- Ca-Pt-Cu compound Ca₂Pt₂Cu in C2/c: r2SCAN meta-GGA imaginary part of the dielectric constant due to interband transitions at 0.5 eV 44, imaginary part of the dielectric constant due to interband transitions at 0.75 eV 39, imaginary part of the dielectric constant due to interband transitions at 1 eV 23, imaginary part of the dielectric constant due to interband transitions at 1.25 eV 16, imaginary part of the dielectric constant due to interband transitions at 1.5 eV 15, imaginary part of the dielectric constant due to interband transitions at 2 eV 14
- L21 HoAu₂In: r2SCAN meta-GGA imaginary part of the dielectric constant due to interband transitions at 3 eV 5.6, imaginary part of the dielectric constant due to interband transitions at 5 eV 6.7
- Cu₂GeTe₂S in Imm2: r2SCAN meta-GGA imaginary part of the dielectric constant due to interband transitions at 0.5 eV 24, imaginary part of the dielectric constant due to interband transitions at 0.75 eV 16, imaginary part of the dielectric constant due to interband transitions at 1 eV 11, imaginary part of the dielectric constant due to interband transitions at 1.25 eV 10, imaginary part of the dielectric constant due to interband transitions at 1.5 eV 9.3, imaginary part of the dielectric constant due to interband transitions at 2 eV 5.1
- Y₃P₂S in P-3m1: r2SCAN meta-GGA imaginary part of the dielectric constant due to interband transitions at 0.5 eV 22, imaginary part of the dielectric constant due to interband transitions at 0.75 eV 3.9, imaginary part of the dielectric constant due to interband transitions at 1 eV 1.3, imaginary part of the dielectric constant due to interband transitions at 1.25 eV 0.59, imaginary part of the dielectric constant due to interband transitions at 1.5 eV 0.34, imaginary part of the dielectric constant due to interband transitions at 2 eV 1.6
- Ba-Pd-Bi compound BaPd₅Bi₂ in Immm: r2SCAN meta-GGA imaginary part of the dielectric constant due to interband transitions at 0.5 eV 64, imaginary part of the dielectric constant due to interband transitions at 0.75 eV 37, imaginary part of the dielectric constant due to interband transitions at 1 eV 27, imaginary part of the dielectric constant due to interband transitions at 1.25 eV 23, imaginary part of the dielectric constant due to interband transitions at 1.5 eV 21, imaginary part of the dielectric constant due to interband transitions at 2 eV 15
- Au6In in R-3: r2SCAN meta-GGA imaginary part of the dielectric constant due to interband transitions at 3 eV 7.7, imaginary part of the dielectric constant due to interband transitions at 5 eV 5.1
- Y2Pt4CuAl3 in P-4m2: r2SCAN meta-GGA imaginary part of the dielectric constant due to interband transitions at 3 eV 8.9, imaginary part of the dielectric constant due to interband transitions at 5 eV 6.8
- Nb-W-Mo compound Nb₃WMo₂ in Imma: r2SCAN meta-GGA imaginary part of the dielectric constant due to interband transitions at 0.5 eV 55, imaginary part of the dielectric constant due to interband transitions at 0.75 eV 33, imaginary part of the dielectric constant due to interband transitions at 1 eV 27, imaginary part of the dielectric constant due to interband transitions at 1.25 eV 27, imaginary part of the dielectric constant due to interband transitions at 1.5 eV 28, imaginary part of the dielectric constant due to interband transitions at 2 eV 19
- Sr₂LaAl₂Sb₄ (strontium lanthanum aluminum antimonide) in C2/m: r²SCAN+rVV10 imaginary part of the dielectric constant due to interband transitions at 0.5 eV 11, imaginary part of the dielectric constant due to interband transitions at 0.75 eV 8.6, imaginary part of the dielectric constant due to interband transitions at 1 eV 6.4, imaginary part of the dielectric constant due to interband transitions at 1.25 eV 6.8, imaginary part of the dielectric constant due to interband transitions at 1.5 eV 6.9, imaginary part of the dielectric constant due to interband transitions at 2 eV 11
- Mg₄GaGe₃ (magnesium gallium germanide) in Pmm2: r2SCAN meta-GGA imaginary part of the dielectric constant due to interband transitions at 0.5 eV 43, imaginary part of the dielectric constant due to interband transitions at 0.75 eV 17, imaginary part of the dielectric constant due to interband transitions at 1 eV 12, imaginary part of the dielectric constant due to interband transitions at 1.25 eV 13, imaginary part of the dielectric constant due to interband transitions at 1.5 eV 13, imaginary part of the dielectric constant due to interband transitions at 2 eV 21
- CaIr2In3 in Cmcm: r2SCAN meta-GGA imaginary part of the dielectric constant due to interband transitions at 3 eV 8.9, imaginary part of the dielectric constant due to interband transitions at 5 eV 8.8
- Ta2NiPt in P4mm: r2SCAN meta-GGA imaginary part of the dielectric constant due to interband transitions at 0.5 eV 15, imaginary part of the dielectric constant due to interband transitions at 0.75 eV 27, imaginary part of the dielectric constant due to interband transitions at 1 eV 34, imaginary part of the dielectric constant due to interband transitions at 1.25 eV 29, imaginary part of the dielectric constant due to interband transitions at 1.5 eV 21, imaginary part of the dielectric constant due to interband transitions at 2 eV 26